Simulation summary

RhLiB in Fddd, No. 70 was studied in r2SCAN, where its mean atomic volume equals 12.1 Å3/atom. MnKO2 in Pna21, No. 33 was studied in r2SCAN+U, where its largest site-resolved magnetic moment equals 3.19 μ_B, its magnetisation μ_0M equals 0.00 T and its energy change from FM to the most stable non-FM ordering equals -8 meV per magnetic atom. Al3Co4NbGe in R3m, No. 160 was studied in r2SCAN, where its magnetic moment equals 0.04 μ_B/atom. Rb2Mo3Se7 in P321 was studied in r2SCAN, where its mean atomic volume equals 28.2 Å3/atom. In2AuCuSe4 in P-42m, No. 111 was studied in r2SCAN+rVV10, where its ΔE_f equals -0.48 eV per atom. ZrHfMg2N4 in Imma, No. 74 was studied in HSE06, where its computed E_g (direct) equals 1.77 eV. Within r2SCAN, PtLi4N2 in Immm, No. 71 is found to have a largest site-resolved magnetic moment of 0.54 μ_B, a magnetisation μ_0M of 0.00 T and an energy change from FM to the most stable non-FM ordering of -117 meV per magnetic atom. UPa3 in I4/mmm, No. 139 was studied in PBE, where its crystallographic density D_x equals 16.32 g/cm^3, its E_compound − E_competing phases equals 89 meV/atom, its E_coh equals 6.69 eV per atom and its electronic density of states at the Fermi level N(E_F) equals 3.09 per eV per atom. Within r2SCAN, RhCeAs in F-43m, No. 216 is found to have a magnetic moment of 0.00 μ_B/atom. half-Heusler AgMgSb was studied in PBE, where its ΔE_f equals -0.20 eV per atom. Within r2SCAN+rVV10, NbAgI6 in P-31c, No. 163 is found to have a ΔE_f of -0.44 eV per atom. Within PBE, LiHSe in R-3, No. 148 is found to have a ΔE_f of -0.64 eV per atom. AlGa4Cu3O12 in Cm, No. 8 was studied in r2SCAN, where its computed VBM–CBM gap equals 0.79 eV. ThFe4Sm3O12 in Pm, No. 6 was studied in HSE06, where its ΔE_f equals -2.65 eV per atom. NaScGe2O6 in C2/c was studied in PBE, where its magnetic moment equals 0.00 μ_B/atom. Sr2CrWO6 in I4/m was studied in r2SCAN, where its largest site-resolved magnetic moment equals 2.15 μ_B, its magnetisation μ_0M equals 0.19 T, its unsigned degree of spin polarisation at E_F equals 100 % and its energy change from FM to the most stable non-FM ordering equals 198 meV per magnetic atom. Within r2SCAN0, Be2RbF5 in P321, No. 150 is found to have a computed VBM–CBM gap of 10.63 eV. Within r2SCAN, InIrLi2 in F-43m, No. 216 is found to have a ΔE_f of -0.32 eV per atom. PtLa4BaSi4 in Cmcm, No. 63 was studied in r2SCAN, where its crystallographic density D_x equals 6.17 g/cm^3, its E_compound − E_competing phases equals 47 meV/atom, its E_coh equals 5.03 eV per atom and its electronic density of states at the Fermi level N(E_F) equals 0.59 per eV per atom. Within r2SCAN, InTl5Na2 in I4/mmm, No. 139 is found to have a mean atomic volume of 27.5 Å3/atom. Within r2SCAN+U, Na2NiGaF7 in Imma is found to have a mean atomic volume of 12.2 Å3/atom. CuCsCl3 in P4/m, No. 83 was studied in r2SCAN+rVV10, where its crystallographic density D_x equals 2.60 g/cm^3 and its E_coh equals 3.14 eV per atom. ScBe4Al in F-43m was studied in r2SCAN, where its ΔE_f equals -0.03 eV per atom. LaRbO2 in R-3m, No. 166 (gap: HSE06, wavelength: 589, thickness: 500) was studied in r2SCAN with independent particles and HSE06's gap, where its polarization anisotropy of the absorption onset equals 0.20 eV, its optical absorption coefficient α at 589 nm equals 0.00 per μm, its IPA optical dielectric constant equals 3.42 and its reciprocal dispersive power equals 36.4.